Computed values

Q: What does vdW-DF2 give for a neutral P-on-Cr antisite in CrPd5P in P4/mmm (28-atom cell, from the pure elements)?
A: The defect formation energy is 0.35 eV.

Task: estimate the r²SCAN+D4 result for a neutral V_In center (site 2 of 4) in Al3In5N8 in Pm (32-atom cell, from the pure elements) (remark: doubtful: it includes the strain energy of another functional's geometry).
Answer: defect formation energy 6.39 eV

Q: What does optB86b-vdW give for a neutral Nb-on-Sb antisite in GeNb2SiSb2 in P-4m2 (24-atom cell, from the pure elements) (remark: doubtful: it includes the strain energy of another functional's geometry)?
A: The defect formation energy is 2.46 eV.

Task: estimate the LDA result for a neutral Se_Te center (site 2 of 2) in Ge7S3Se2Te2 in Cm (42-atom cell, from the pure elements) (remark: doubtful: it includes the strain energy of another functional's geometry).
Answer: defect formation energy -0.35 eV

Q: What does PBEsol give for a neutral V_Cd center (site 4 of 6) in Cd6HgTe7 in P1 (28-atom cell, from the pure elements)?
A: The defect formation energy is 2.41 eV.

Q: What does PET-OMat-S (machine-learned potential) give for a neutral V-on-Pt antisite in V2RhPt in Cmmm (32-atom cell, from the pure elements)?
A: The defect formation energy is 1.64 eV.

Task: estimate the MACE-MPA-0 (machine-learned potential) result for a neutral Ni_Ga center (next to 3 Ni and 3 Pd) in Ga2La2NiPd3 in P3m1 (32-atom cell, from the pure elements).
Answer: defect formation energy 1.31 eV

Task: estimate the r²SCAN result for a neutral V_Hf center in Hf2MoN6Zr3 in P31m (36-atom cell, from the pure elements).
Answer: defect formation energy 4.88 eV

Q: What does MACE-MPA-0 (machine-learned potential) give for a neutral V_Au center (site 1 of 4) in Au8Pd3 in C2/m (33-atom cell, Au-rich)?
A: The defect formation energy is 0.89 eV.

Q: What does PBEsol give for a neutral Bi_i center in AuBi2Cu3Sn2 in P3m1 (32-atom cell, from the pure elements)?
A: The defect formation energy is 1.90 eV.

Q: What does PET-OMAD-S (machine-learned potential) give for a neutral V_Mo center in Ir3Mo2PtW2 in Pmm2 (32-atom cell, from the pure elements)?
A: The defect formation energy is 2.71 eV.

Task: estimate the r²SCAN result for a neutral V_Ge center (site 11 of 11) in Ge11Si4Sn in P1 (32-atom cell, from the pure elements).
Answer: defect formation energy 2.99 eV

Q: What does r²SCAN+rVV10 give for a neutral V_Co center in Co2Ni5Pt5 in C2/m (36-atom cell, from the pure elements) (remark: doubtful: it includes the strain energy of another functional's geometry)?
A: The defect formation energy is 1.60 eV.

Q: What does LDA give for a neutral V_In center in GaIn2Zr in P4/mmm (32-atom cell, from the pure elements) (remark: doubtful: it includes the strain energy of another functional's geometry)?
A: The defect formation energy is 1.02 eV.

Task: estimate the r²SCAN result for a neutral Zn_Pd center in FePdRhZn in F-43m (32-atom cell, from the pure elements).
Answer: defect formation energy 0.91 eV

Task: estimate the PET-OMat-S (machine-learned potential) result for a neutral V_Cl center (next to 1 Cu and 1 Pd) in Cl6Cs2CuPd in I4/mmm (30-atom cell, from the pure elements).
Answer: defect formation energy 1.22 eV

Task: estimate the SevenNet-l3i5 (machine-learned potential) result for a neutral V_Sn center (site 1 of 2) in O9Pb3Sn2Ti in P3m1 (30-atom cell, from the pure elements).
Answer: defect formation energy 8.49 eV

Task: estimate the MACE-MPA-0 (machine-learned potential) result for a neutral V_S center in a sheet of FGaS (48-atom cell, from the pure elements).
Answer: defect formation energy 2.99 eV

Task: estimate the optB88-vdW result for a neutral Zn_Ag center in AgBaZn2 in R3m (32-atom cell, from the pure elements) (remark: doubtful: it includes the strain energy of another functional's geometry).
Answer: defect formation energy -0.06 eV

Q: What does PBEsol give for a neutral V_Bi center in AuBi2Ni in P-3m1 (36-atom cell, from the pure elements) (remark: doubtful)?
A: The defect formation energy is 1.67 eV.

Q: What does r²SCAN give for a neutral H_i center in Au2CaGe2 in I4/mmm (25-atom cell, from the pure elements)?
A: The defect formation energy is 0.62 eV.

Task: estimate the r²SCAN result for a neutral Zn_i center in Al4SiSr2Zn3 in P-4m2 (30-atom cell, from the pure elements).
Answer: defect formation energy 2.26 eV

Task: estimate the r²SCAN result for a neutral V_Br center (site 1 of 2) in Ag2Br6NaSb in R3 (30-atom cell, from the pure elements).
Answer: defect formation energy 2.51 eV

Q: What does LDA give for a neutral V_Al center (site 5 of 6) in AgAl6Cu2Ni in Cm (30-atom cell, from the pure elements) (remark: doubtful: it includes the strain energy of another functional's geometry)?
A: The defect formation energy is 0.92 eV.